Computed values

1. (100)-oriented silicon with a bare surface of tilted dimers in p(2×2) periodicity, etch step CH2F2(g) → CH2F (on 1 Si) + F (on 1 Si) (CH2F2 breaking its C-F bond), 1.18 nm² cell: HSE06-D3(BJ)//r2SCAN+rVV10 (remark: not checked against measurements) binding energy of the reactant to the surface (negative if bound) -0.22 eV, E(product) − E(separated reactants) at the best site found -3.08 eV
2. F-covered α-cristobalite SiO2(101), 4.9 F per nm², ligand transfer F* + SiCl(CH3)3 → Cl* + SiF(CH3)3, which hands Cl to a top Si atom (originally bonded to 3 O and 1 F), 1.63 nm² cell: ωB97M-V//r2SCAN+rVV10 (remark: not checked against measurements) initial-state adsorption energy E_ads (negative values indicate binding) -0.47 eV, reaction energy from the separated reactants to the separated products 0.12 eV, reaction energy with products still adsorbed, relative to the separated reactants -0.22 eV, desorption energy of the product molecule 0.34 eV
3. Si(001) surface with a 2×1 surface unit cell and Cl termination, reaction SiH4(g) + Cl* → SiH3* + HCl(g) (exchange with a surface group; the two bonds swap partners) at a surface Ge atom next to Si, 2.36 nm² cell: HSE06-D3(BJ)//r2SCAN+rVV10 (remark: not checked against measurements) binding energy before reaction (negative if bound) -0.18 eV
4. H/GaN(0001), reaction GaCl3(g) + H* → GaCl2* + HCl(g) (exchange with a surface group; the molecule's Cl atom bonds to the surface group's H atom, and the rest of the molecule stays on the surface) at a surface Ga atom, H on three top atoms in four, 1.05 nm² cell: ωB97M-V//r2SCAN+rVV10 (remark: not checked against measurements) binding energy before reaction (negative if bound) -1.63 eV, reaction energy from separated reactants to separated products -0.95 eV, energy change from separated reactants to products still adsorbed on the surface -1.13 eV, desorption energy E_des (gaseous product) 0.18 eV
5. hydroxylated monoclinic-phase HfO2 (001), bridging OH site density 7.6 per nm², reaction O-H* + Hf(NEtMe)4 → O-Hf(NEtMe)3* + HNEtMe (first ligand exchange), 1.06 nm² cell: rev-vdW-DF2//r2SCAN+rVV10 (remark: not checked against measurements; crowded by its periodic images) binding energy before reaction (negative if bound) -1.78 eV
6. clean Ge(111)-(2×2) with adatoms, reaction PH3(g) → PH2* + H* (dissociative adsorption; PH2 goes to the Ge rest atom and H to the Ge adatom) at an adatom and the nearest rest atom (bare Ge and bare Ge), 1.66 nm² cell: r2SCAN+rVV10 (remark: not checked against measurements) binding energy before reaction (negative if bound) -0.24 eV, energy of reaction, from isolated reactants to product -0.95 eV
7. HfF4 (100), ligand transfer F* + SOCl2 → Cl* + SOFCl, which hands Cl to a top Hf atom (originally bonded to 6 F), 1.52 nm² cell: r2SCAN+rVV10 (remark: not checked against measurements) initial-state adsorption energy E_ads (negative values indicate binding) -1.20 eV, reaction energy from the separated reactants to the separated products 0.19 eV, reaction energy with products still adsorbed, relative to the separated reactants -0.32 eV, desorption energy of the product molecule 0.50 eV